{"compound": "CaSrSn2Se6", "space_group": "Imm2", "method": "PBEsol", "D(E) averaged from about 0.2 eV below to about 0.2 eV above EF [states/eV per atom]": 0.140}
{"compound": "orthorhombic Fe3Co", "space_group": "Pmm2, #25", "method": "PBEsol", "D(E) averaged from about 0.2 eV below to about 0.2 eV above EF [states/eV per atom]": 1.385, "avg. Fermi velocity vF [10⁵ m/s]": 2.726, "direction-averaged Drude plasma frequency [eV]": 5.997, "directionally averaged resistivity–mean free path product [10⁻¹⁶ Ω m²]": 4.526}
{"compound": "orthorhombic BaCu3O4", "space_group": "Cmmm, #65", "system": "+3% biaxial strain in the (001) plane, other dimensions held", "method": "PBE", "D(E) averaged from about 0.2 eV below to about 0.2 eV above EF [states/eV per atom]": 0.407, "total energy per atom referenced to zero strain [meV/atom]": 28.71, "mean in-plane stress (negative in compression) [GPa]": 9.141}
{"compound": "cubic Ga4N", "space_group": "Pm-3m, #221", "system": "on the lattice of Fe4N", "method": "PBEsol", "D(E) averaged from about 0.2 eV below to about 0.2 eV above EF [states/eV per atom]": 0.332}
{"compound": "HfPtSi4", "space_group": "Amm2", "system": "at 4 GPa", "method": "r²SCAN+SOC", "D(E) averaged from about 0.2 eV below to about 0.2 eV above EF [states/eV per atom]": 0.416}
{"compound": "trigonal Ge2C", "space_group": "P-3m1, #164", "method": "LDA", "D(E) averaged from about 0.2 eV below to about 0.2 eV above EF [states/eV per atom]": 0.261}
{"compound": "rhombohedral Mo2Ru3", "space_group": "R-3m, #166", "system": "-1% biaxial strain in the (10-10) plane", "method": "PBE", "D(E) averaged from about 0.2 eV below to about 0.2 eV above EF [states/eV per atom]": 1.238, "total energy per atom referenced to zero strain [meV/atom]": 4.742, "mean in-plane stress (negative in compression) [GPa]": -4.992}
{"compound": "SnC6", "space_group": "P6/mmm", "method": "LDA", "D(E) averaged from about 0.2 eV below to about 0.2 eV above EF [states/eV per atom]": 0.254}
{"compound": "B2 RuTi", "method": "revPBE+SOC", "D(E) averaged from about 0.2 eV below to about 0.2 eV above EF [states/eV per atom]": 0.251, "avg. Fermi velocity vF [10⁵ m/s]": 7.300}
{"compound": "hexagonal ZnSnS2", "space_group": "P-6m2, #187", "system": "on the lattice of CdSnS2", "method": "rev-vdW-DF2", "remark": "doubtful", "D(E) averaged from about 0.2 eV below to about 0.2 eV above EF [states/eV per atom]": 0.076}
{"compound": "hexagonal ordered Zr0.5Ti0.5N", "space_group": "P-6m2, #187", "method": "PBEsol", "D(E) averaged from about 0.2 eV below to about 0.2 eV above EF [states/eV per atom]": 0.287, "avg. Fermi velocity vF [10⁵ m/s]": 4.145}
{"compound": "trigonal Co2Ag2AlSb", "space_group": "P3m1, #156", "method": "LDA", "remark": "doubtful", "D(E) averaged from about 0.2 eV below to about 0.2 eV above EF [states/eV per atom]": 0.834}
{"compound": "orthorhombic Ru3Co", "space_group": "Immm, #71", "method": "TPSS", "D(E) averaged from about 0.2 eV below to about 0.2 eV above EF [states/eV per atom]": 1.377, "avg. Fermi velocity vF [10⁵ m/s]": 2.816, "spin polarization near EF [%]": -21.96, "largest on-site spin moment [Bohr magnetons]": 0.994}
{"compound": "tetragonal RuO2", "space_group": "P4_2/mnm, #136", "system": "+1% uniaxial strain along [001], other dimensions held", "method": "optB88-vdW", "D(E) averaged from about 0.2 eV below to about 0.2 eV above EF [states/eV per atom]": 0.547, "total energy per atom referenced to zero strain [meV/atom]": 1.666, "uniaxial stress σ (positive in tension) [GPa]": 5.067}
{"compound": "rhombohedral Sn4C3Ge", "space_group": "R3m, #160", "system": "+2.4% biaxial strain in the (0001) plane", "method": "WC", "D(E) averaged from about 0.2 eV below to about 0.2 eV above EF [states/eV per atom]": 0.148}
{"compound": "tetragonal InCoO3", "space_group": "P4mm, #99", "system": "at 6 GPa", "method": "PBEsol", "remark": "doubtful", "D(E) averaged from about 0.2 eV below to about 0.2 eV above EF [states/eV per atom]": 0.427}
{"compound": "tetragonal LaNiBN", "space_group": "P4/nmm, #129", "method": "r2SCAN", "D(E) averaged from about 0.2 eV below to about 0.2 eV above EF [states/eV per atom]": 0.432}
{"compound": "tetragonal YHfRu2", "space_group": "P4/mmm, #123", "system": "-2.4% biaxial strain in the (001) plane", "method": "PW91", "D(E) averaged from about 0.2 eV below to about 0.2 eV above EF [states/eV per atom]": 0.407, "avg. Fermi velocity vF [10⁵ m/s]": 6.898}
{"compound": "monoclinic PtNiGeSi", "space_group": "Pm, #6", "system": "at 7.5 GPa", "method": "PBEsol", "D(E) averaged from about 0.2 eV below to about 0.2 eV above EF [states/eV per atom]": 0.250}
{"compound": "orthorhombic CrTiHfN3", "space_group": "Imm2, #44", "system": "+1% biaxial strain in the (001) plane", "method": "LDA", "D(E) averaged from about 0.2 eV below to about 0.2 eV above EF [states/eV per atom]": 0.385, "spin polarization near EF [%]": -18.38, "largest on-site spin moment [Bohr magnetons]": 1.899}
{"compound": "Sb2S2Te", "space_group": "I4/mmm", "method": "PBE", "remark": "doubtful", "D(E) averaged from about 0.2 eV below to about 0.2 eV above EF [states/eV per atom]": 0.145}
{"compound": "orthorhombic CSi3", "space_group": "Cmcm, #63", "method": "PBEsol", "D(E) averaged from about 0.2 eV below to about 0.2 eV above EF [states/eV per atom]": 0.203, "polycrystalline shear modulus in the Voigt-Reuss-Hill approximation [GPa]": 56.28, "aggregate Young's modulus Y (VRH) [GPa]": 146.2, "ν_VRH": 0.299, "Vickers hardness (empirical model) [GPa]": 8.498, "isotropic aggregate VP [km s⁻¹]": 8.487}
{"compound": "tetragonal Sr2RuFeO6", "space_group": "P4/mmm, #123", "method": "r²SCAN+rVV10", "D(E) averaged from about 0.2 eV below to about 0.2 eV above EF [states/eV per atom]": 0.169, "spin polarization near EF [%]": -31.94, "largest on-site spin moment [Bohr magnetons]": 3.606}
{"compound": "monoclinic AgCu5Sn2", "space_group": "Pm, #6", "system": "-1% biaxial strain in the (010) plane", "method": "optB88-vdW", "remark": "doubtful", "D(E) averaged from about 0.2 eV below to about 0.2 eV above EF [states/eV per atom]": 0.270}